DFT results

a slab model of the orthorhombic Pca21 HfO2 (010) surface (free-standing, 6 cation layers) (bulk P along [001], NH3 surface density of 2 per 26 Å² on each of the two faces) was studied in one-shot HSE06 on r²SCAN+rVV10 orbitals and geometries (remark: not checked against measurements; sensitive to the arrangement of H; the k-mesh can miss a band edge), where its ionization energy averaged over both surfaces equals 5.53 eV.
An O atom (bonded to 1 In, 1 Ga and 1 Zn; 2.87 Å from the defect) at an O vacancy (charge +2; the missing O was bonded to 3 In and 1 Ga; nearest metals In at 2.2 Å, Ga at 2.4 Å, In at 2.4 Å, In at 2.6 Å and Ga at 3.4 Å) in InGaZnO4 (amorphous) was studied in HSE06 on r²SCAN geometries (remark: such values missed their lab check; a learned potential made the glass), where its ¹⁷O quadrupolar coupling constant C_Q equals 5.79 MHz.
Within scalar-relativistic LDA, an isolated neutral Mo–Sn atom pair (state: lowest found, energy reference: free atoms) (remark: not checked against measurements) is found to have an interatomic potential at 0.8 Å of 589.6 eV, an interatomic potential at 0.9 Å of 362.5 eV, an interatomic potential at 1 Å of 232.4 eV, an interatomic potential at 1.1 Å of 152.7 eV, an interatomic potential at 1.2 Å of 101.1 eV and an interatomic potential at 1.3 Å of 67.07 eV.
Within ωB97M-V//ωB97X-D3(BJ), gaseous InMe2(SH) (name: dimethyl(sulfanyl)indium) is found to have a S 3p AO contribution to the ionized MO (vertical ionization) of 93 %, an In 5p AO contribution to the ionized MO (vertical ionization) of 6 % and a root-mean-square radius of the orbital emptied on vertical ionisation of 1.4 Å.
An ordered monolayer of the phosphonic acid C12H27O3P (R-PO(OH)2 → RPO3H* + ½ H2, R = dodecyl) on bare TiN(100) (3.74 molecules per nm², 1 per cell) was studied in rev-vdW-DF2 (remark: this kind of calculation missed its lab check), where its film thickness from the topmost atom of the uncoated substrate to the topmost atom of the monolayer, ignoring hydrogen equals 12.6 Å.
Within rev-vdW-DF2, an adlayer of Cp on Ru/Si-terminated CsCl-type RuSi(110) (simulation cell of 0.97 nm² in the surface plane) is found to have a Φ(θ = 4.1 nm⁻²) of 4.32 eV and a mean Bader partial charge summed over each adsorbate, at 4.1 adsorbates per square nanometer of -0.30 e.
Within ωB97M-V with measured sublimation enthalpies, the reaction Ru(chd)(CO)3(g) + 3/2 O2(g) → Ru(s) + C6H6(g) + 3 CO2(g) + H2(g) (chd: 1,3-cyclohexadiene) (remark: this method missed its lab check) is found to have an enthalpy change of the reaction at 298 K of -7.63 eV.
A surface Al atom (bonded to F and 3 N; 1.7 Å below the surface's top heavy atom; one of 3 alike) of AlN(0001) surface with three F atoms per four surface Al atoms was studied in r²SCAN ΔSCF on r²SCAN+rVV10 geometries (remark: its lab check passed, but had no case like this; the slab has an unscreened polarization field; its calibration, in a metal, may not carry over), where its aluminum 2p3/2 ionisation energy referred to the vacuum level and calibrated against one measured line equals 80.08 eV.
the 5-cation-layer free-standing (111) slab of cubic P-43m ZrO2 (at +1.5% biaxial strain, bare, held to its symmetry) was studied in r²SCAN+rVV10 (remark: not checked against measurements), where its bulk energy difference ΔE (equally strained parent crystal minus unstrained monoclinic P21/c) equals 101.1 meV per cation.
pyridine adsorbed on amorphous SiO2 with 4.1 F per nm² (coverage 0.69 per nm², intact) was studied in r²SCAN+rVV10 (remark: one small patch, and a learned potential made the glass; the surface is metastable, as it has a lower form), where its minimum N-Si distance between adsorbate N and surface Si equals 2.09 Å.
Within r²SCAN+rVV10//rev-vdW-DF2, the reaction N2* → 2 N* on Al/Ni-terminated NiAl(110) (remark: not checked against measurements) is found to have a reaction energy for separately adsorbed reactants and products of -0.88 eV.
pyrite-type platinum dibismuthide [Pa-3, cubic] (r2SCAN-optimized geometry) was studied in r²SCAN with spin–orbit coupling + Boltzmann transport with a constant mean free path (remark: not checked against measurements; without dispersion, so weakly bound layers or chains may lie too far apart), where its three-axis-averaged transverse orbital Δρ/ρ(0) at Bℓ = 100 T nm (ℓ the mean free path) equals 4.0 %, its three-axis-averaged transverse orbital Δρ/ρ(0) at Bℓ = 1000 T nm (ℓ the mean free path) equals 180 %, its orbital LMR at B × MFP = 100 T nm (mean of three axes) equals 1.2 % and its orbital LMR at B × MFP = 1000 T nm (mean of three axes) equals 15 %.
gaseous Ti(OH)3 was studied in ωB97M-V//PBE0-D3(BJ), where its electronic ground-state spin multiplicity equals 2.
Within RPBE//rev-vdW-DF2, CH on Ir(111) in the presence of 7.8 nm⁻² of preadsorbed CH (simulation cell of 1.03 nm² in the surface plane) (remark: the same calculation in rev-vdW-DF2 missed its lab check on clean surfaces) is found to have a formation energy relative to CH4(g) and H2(g) of 1.52 eV and a change in E_ads with respect to the pristine surface (positive = less strongly bound) of 0.70 eV.
Within DFT-r2SCAN, an O atom (bonded to 2 In and 1 Zn; 3.82 Å from the defect) at interstitial H (charge -1; as H on metal; nearest metals In at 1.9 Å, In at 1.9 Å, In at 2.9 Å, Zn at 3.3 Å and Ga at 3.4 Å) in amorphous InGaZnO_x (In/Ga/Zn molar ratio 2/1/1) (remark: not checked against measurements; a learned potential made the glass; usually not the lowest form at this charge; without the cell's charged background, about 0.2 eV higher per unit of positive charge; with the core hole its sign may differ) is found to have a ΔE_B(O 1s, initial state) with respect to the pristine-film O average of -0.21 eV and an initial-state oxygen 1s core-electron binding energy minus that of the same atom without the defect of 0.03 eV.
Within RPBE//rev-vdW-DF2, the elementary step RhCl(CO)2* → Rh(CO)2* + Cl* on O-covered Rh(111) with 9.9 preadsorbed O atoms per nm² (simulation cell of 1.01 nm² in the surface plane) (remark: the layer rearranges into a higher form than its reference, and a lower one may exist; the search may have missed a lower arrangement of the layer) is found to have an activation barrier relative to the adsorbed reactant of 0.72 eV, a reverse activation barrier from the separately adsorbed products of 0.30 eV, a transition-state energy referenced to the vapor-phase reactant of 0.29 eV and a change in apparent activation energy relative to the clean surface, both measured from the gas phase of 2.02 eV.